Calculated properties

1. clean Si(100)-p(2×2) with buckled dimers, Ga atom (bonded to 3 C, and to Si of the surface) of intact adsorbed GaEt3, adsorption density 0.85 nm⁻²: r2SCAN ΔSCF on r2SCAN+rVV10 geometries (remark: its lab check passed, but had no case like this; its calibration, in a metal, may not carry over; at best metastable, as a reacted form is lower) BE(Ga 2p3/2) relative to E_vac of the surface prior to adsorption (single-line experimental calibration) 1120.44 eV
2. adsorbed N atom on the W(110) surface, 1.8 × 10¹⁴ N atoms/cm², lowest-energy position: rev-vdW-DF2 (remark: this method missed its lab check on pure metals) Ead of N with μ_N = E(NH3) − (3/2) E(H2) (gas-phase molecules, negative if exothermic) -1.13 eV